Computed values

1. α-cristobalite SiO2(101) with 4.9 single Si-OH groups per nm², reaction O-Cu(dmap)* + H2O → O-Cu(OH)* + Hdmap (co-reactant's ligand exchange; following O-H* + Cu(dmap)2 → O-Cu(dmap)* + Hdmap; the grafted Cu is bonded to one O and one OH of the surface; dmap = 1-dimethylamino-2-propoxo), 1.63 nm² slab cell: r²SCAN+rVV10 (remark: not checked against measurements; the reference surface relaxed to a lower form) E_ads of the unreacted molecule (negative = bound) -0.74 eV, reaction energy from separated reactants to separated products 1.44 eV, energy of the adsorbed products relative to the separated reactants, before desorption -0.12 eV, product desorption energy 1.55 eV
2. silicon substituted on a Ti site at the CSL interface between C54-type TiSi2(001) and N-terminated wurtzite AlN(000-1), one antisite atom per 0.79 nm², matched at 4:9 surface cells, rotated by 0.1°, AlN strained by 2.5% and 1.9%, with a the shortest axis and c the longest: PBEsol (remark: the same calculation in r2SCAN missed its lab check; an idealized interface, with no sites tried inside the AlN; the fracture surfaces are metastable; may depend strongly on the coverage; the conductor would break within itself first; includes a transfer of charge that parted faces wouldn't have) change in work of separation per antisite atom from the Rice–Wang model, antisite on the AlN fracture surface, negative for embrittlement -4.49 eV
3. clean rutile TiO2(110), ordered monolayer of the carboxylic acid C3H6O2 (R-COOH → RCOO* + H*, R = ethyl, H* on a surface anion), coverage 5.23 molecules nm⁻², 2 per surface cell: r²SCAN+rVV10 on rev-vdW-DF2 geometries (remark: not checked against measurements; sensitive to the slab's thickness; not every molecule is bonded to the surface; protons moved, so the layer isn't quite the equation's product) monolayer formation energy per molecule from the uncoated substrate and the vapor (negative values favorable) -1.59 eV
4. aqueous [Ta(C3H4O3)(OH)4]⁻, octahedral, singlet, ligand bound by 1 alcohol O and 1 carboxyl O; ligand, in any protonation state: L-lactate: ωB97M-V/SMD//B3LYP-D4 with 12 explicit outer waters net intrinsic atomic orbital charge of the outer-sphere water molecules -0.32 e
5. AuAl2 (space group Fm-3m), Al-site Ag, chemical potentials bounded by the elemental phases or spontaneous vacancy formation, competing compounds not considered: r2SCAN (remark: not checked against measurements) heat of solution of bulk silver at the Au-rich limit 0.46 eV, heat of solution of bulk silver at the Al-rich limit 1.18 eV
6. OCHCH2CO on Ir(100): rev-vdW-DF2 shortest interfacial O–Ir bond, adsorbate O to surface Ir 2.00 angstrom, shortest interfacial C–Ir bond, adsorbate C to surface Ir 1.98 angstrom, max. O-C bond length (adsorbate) 1.38 angstrom, length of the longest C-C bond within the adsorbed species 1.55 angstrom, max. C-H bond length (adsorbate) 1.11 angstrom
7. neutral Ge–O bond hydrolysis in Ge(OH)3–OGe(OH)3 (GeO2 cluster model) in water, cluster-continuum, 1 added explicit waters, pure H2O, addition–elimination via an adduct: LC-ωPBE-D3(BJ)/SMD//B3LYP-D4 (remark: this method missed its lab check) overall free-energy barrier ΔG‡ (25 °C, largest climb from the reactants or any earlier minimum) 73.5 kJ/mol, log10 of the per-bond transition state theory rate in s⁻¹ at 25 °C in pure H2O -0.1
8. amorphous indium gallium zinc oxide with an atomic ratio of In:Ga:Zn = 1:4:1, O atom (bonded to 2 Ga and 1 Zn; 3.94 Å from the defect) at an O vacancy (charge +2; the missing O was bonded to 1 In and 2 Ga; nearest metals Ga at 2.1 Å, In at 2.1 Å, Ga at 2.6 Å, Ga at 3.0 Å and In at 3.5 Å): HSE06 on r²SCAN geometries (remark: such values missed their lab check; a learned potential made the glass) C_Q(¹⁷O) 6.48 MHz
9. amorphous MgSiO3 network, reaction Mg-O + H2 → Mg-H + H-O of one molecule with one Mg-O bond, site: 2.21 Å Mg–O bond (typical), attacked Mg CN 5 (O), leaving O with 2 Si and 1 Mg neighbours at 90° and 120° to the bond, end point of the reaction: r²SCAN+rVV10 (remark: a learned potential made the glass; other bonds change too) Mg–O distance for the scissile bond (attacked to departing atom) 3.46 angstrom, distance of the molecule's attacking hydrogen atom from the attacked magnesium atom 1.90 angstrom, r(attacking H···transferred H) 5.03 angstrom, distance between the leaving O and the transferred H 0.99 angstrom
10. Ru grown by thermal ALD on Ru(10-11) with the Ru(DMPD)2/O3/H2 sequence, doses: 10 Pa for 2 s then 100 Pa for 10 s then 100 Pa for 10 s, with 5 s purges, dmpd: 2,4-dimethylpentadienyl: a mean-field microkinetic model on r²SCAN+rVV10//rev-vdW-DF2 (worse than guessing on published processes) (remark: this model missed its lab check; the model has no sink for the precursor's carbon, so any that stays limits growth; saturation is unsure, as dense layers rebuild the surface; self-limited growth; the cycles swing, perhaps falsely, and their mean is taken) net Ru growth per cycle at 100 °C 0.87 atoms/nm²
11. monoclinic Ga2O3, Ga-site Be complexed with Ga-site Hf, charge +1, spin 1/2, on the Ga site with 4 O at a mean 1.84 Å and the Ga site with 6 O at a mean 2.00 Å, about C1 symmetry, nucleus: Ga with 6 O at 1.91 to 2.11 Å, 2.11 Å from the atom with the most spin: HSE06 (remark: the isotropic part lacks core polarization) ⁶⁹Ga A-tensor eigenvalue of least magnitude -44.4 MHz, intermediate-magnitude principal value of the ⁶⁹Ga hyperfine tensor -44.7 MHz, ⁶⁹Ga principal hyperfine coupling constant (largest in magnitude) -46.9 MHz
12. amorphous Al2O3 with 7.2 OH per nm², N atom (in C12H31MoN4; bonded to H, 2 C and Mo; donating an H bond to O) of reacted Mo(NtBu)2(NMe2)2 (turned into C12H31MoN4 (with H from the slab, on O)), coverage 0.45 per nm²: PBEsol ΔSCF on r²SCAN+rVV10 geometries (remark: its lab check passed, but had no case like this; one small patch, and a learned potential made the glass; the surface is metastable, as it has a lower form; other products may be lower) BE(N 1s) relative to E_vac of the surface prior to adsorption (single-line experimental calibration) 405.08 eV